Computed values

Al2In2PAsSb2 (Fmm2), +2% uniaxial strain along [100] by HSE06 => frequency of the lowest Γ-point optical mode (negative values denote imaginary frequencies) 65.38 cm⁻¹
As1 Cu3 Se2 Te2 (C2, #5), +3% strain along [001], no Poisson relaxation by r2SCAN => frequency of the lowest Γ-point optical mode (negative values denote imaginary frequencies) 60.06 cm⁻¹
O4 Pb1 W1 (I4$_{1}$/a, #88), lattice fixed to that of CaWO$_{4}$ by PET-OMat-S (machine-learned potential) => frequency of the lowest Γ-point optical mode (negative values denote imaginary frequencies) 11.68 cm⁻¹
Ge1 O5 Y2 (Cmc2$_{1}$, #36) by PBEsol => frequency of the lowest Γ-point optical mode (negative values denote imaginary frequencies) 86.75 cm⁻¹, orientationally averaged electronic relative permittivity ε$_{r}$,∞ 4.107, zero-frequency electronic refractive index (directional average) 2.027 [observed: Ge1 O5 Y2 (phase not stated): refractive index 1.848]
Bi2 Se3 (P2$_{1}$/m, #11) by PBEsol => frequency of the lowest Γ-point optical mode (negative values denote imaginary frequencies) 35.96 cm⁻¹, directionally averaged lattice thermal conductivity κ$_{L}$ at 300 K 1.470 W m-1 K-1, orientation-averaged phonon thermal conductivity at 300 K for isotopically pure material 1.473 W m-1 K-1 [observed: Bi2 Se3 (tetradymite, R-3m): thermal conductivity 2.4 W/(m K) (300 K)]
L12 Ni$_{3}$Ge, -4.5% biaxial strain in (111), no Poisson relaxation by PBEsol => frequency of the lowest Γ-point optical mode (negative values denote imaginary frequencies) 191.9 cm⁻¹
Al2 In2 N1 P3 (Amm2, #38), -4.5% isotropic strain within the (001) plane by vdW-DF2 => frequency of the lowest Γ-point optical mode (negative values denote imaginary frequencies) 50.67 cm⁻¹
Gd1 K1 Te2 (R-3m, #166) by PBEsol => frequency of the lowest Γ-point optical mode (negative values denote imaginary frequencies) 88.38 cm⁻¹
N1 Sn1 V3 (Pm-3m, #221) by PBEsol => frequency of the lowest Γ-point optical mode (negative values denote imaginary frequencies) 178.6 cm⁻¹, dimensionless electron–phonon coupling λ$_{el}$-ph 0.833, electronic mean free path ℓ at 300 K 1.728 nm
Nb2 Ni1 Ru1 (P4/mmm, #123), lattice fixed to that of W$_{2}$RuNi by PET-OMat-S (machine-learned potential) => frequency of the lowest Γ-point optical mode (negative values denote imaginary frequencies) 120.8 cm⁻¹
Co1 Fe1 Si2 Sr1 (I-4m2, #119), +2.25% isotropic strain within the (001) plane by PBEsol => frequency of the lowest Γ-point optical mode (negative values denote imaginary frequencies) 152.6 cm⁻¹
In1 Nb5 (P4/mmm, #123) by r2SCAN => frequency of the lowest Γ-point optical mode (negative values denote imaginary frequencies) 84.25 cm⁻¹